Crystal; Space group; System; Method; Remark; Only stable charge [e]
BiSbTe3; P2/m; As_Bi, ordered alloy; DD-RSH-CAM; this method missed its lab check; 0.00
Al4Sb3As; P-43m; Bi on Sb's site, an ordered alloy; DD-RSH-CAM; -; 0.00
InAlP2; P-4m2; Ga on Al's site; r²SCAN with HSE06 band edges; -; 0.00
rhombohedral Bi2Se3; -; Te_Se, 6c site, 3-fold coordinated by bismuth, average site–Bi distance 2.85 Å; r²SCAN+rVV10 with HSE06 band edges; this method missed its lab check; 0.00
ZnInGaO4; R3m; Sc_In; DD-RSH-CAM; a further charge may be stable; 0.00
ordered GeSe0.75S0.25; P-1; Te_S, ordered alloy; r²SCAN+rVV10 with HSE06 band edges; -; 0.00
ordered Ga0.25Al0.75P; P-43m; Gd_Ga, ordered alloy; r²SCAN with HSE06 band edges; -; 0.00
zinc blende InSb; -; Bi_Sb; r²SCAN+rVV10 with HSE06 band edges; this method missed its lab check; 0.00
wurtzite CdSe; P63mc; Ca on Cd's site; hybrid DFT (HSE06); -; 0.00
galena (PbS); Fm-3m; Mg on Pb's site; DD-RSH-CAM; this method missed its lab check; 0.00